formula & system & method & remark & result \\
\hline
gaseous CoHF2 & name: difluorohydridocobalt & ωB97M-V//ωB97X-D3(BJ) & - & Co 3d share of the orbital emptied by vertical ionization 82 %; F 2p share of the orbital emptied by vertical ionization 12 %; Co 4s share of the orbital emptied by vertical ionization 5 %; root-mean-square radius of the orbital emptied by vertical ionization 0.9 Å \\
gaseous CoI2 & name: cobalt diiodide & ωB97M-V//ωB97X-D3(BJ) & - & Co 3d share of the orbital emptied by vertical ionization 84 %; Co 4s share of the orbital emptied by vertical ionization 13 %; root-mean-square radius of the orbital emptied by vertical ionization 0.9 Å \\
gaseous CoBr & name: cobalt monobromide & ωB97M-V//ωB97X-D3(BJ) & not a one-electron transition, so may not be a spectrum's first strong band & Co 3d share of the orbital emptied by vertical ionization 75 %; Co 4s share of the orbital emptied by vertical ionization 22 %; root-mean-square radius of the orbital emptied by vertical ionization 1.1 Å \\
gaseous CoCl2(NCMe) & name: (acetonitrile)dichlorocobalt & ωB97M-V//ωB97X-D3(BJ) & - & Co 3d share of the orbital emptied by vertical ionization 79 %; Cl 3p share of the orbital emptied by vertical ionization 16 %; Co 4s share of the orbital emptied by vertical ionization 4 %; root-mean-square radius of the orbital emptied by vertical ionization 1.2 Å \\
gaseous Co(CO)3(NO) & name: tricarbonyl(nitrosyl)cobalt & ωB97M-V//ωB97X-D3(BJ) & spin-contaminated & Co 3d share of the orbital emptied by vertical ionization 37 %; O 2p share of the orbital emptied by vertical ionization 27 %; N 2p share of the orbital emptied by vertical ionization 25 %; C 2p share of the orbital emptied by vertical ionization 7 %; root-mean-square radius of the orbital emptied by vertical ionization 1.7 Å \\
gaseous Co(CO)(NO)(PH3) & name: carbonyl(nitrosyl)(phosphine)cobalt & ωB97M-V//ωB97X-D3(BJ) & spin-contaminated; not a one-electron transition, so may not be a spectrum's first strong band & Co 3d share of the orbital emptied by vertical ionization 93 %; Co 4s share of the orbital emptied by vertical ionization 4 %; root-mean-square radius of the orbital emptied by vertical ionization 0.8 Å \\
gaseous CoCl2(NHMe2) & name: dichloro(dimethylamine)cobalt & ωB97M-V//ωB97X-D3(BJ) & - & Co 3d share of the orbital emptied by vertical ionization 82 %; Cl 3p share of the orbital emptied by vertical ionization 13 %; Co 4s share of the orbital emptied by vertical ionization 4 %; root-mean-square radius of the orbital emptied by vertical ionization 1.1 Å \\
gaseous Co(SiCl3) & name: (trichlorosilyl)cobalt & ωB97M-V//ωB97X-D3(BJ) & - & Co 3d share of the orbital emptied by vertical ionization 98 %; root-mean-square radius of the orbital emptied by vertical ionization 0.8 Å \\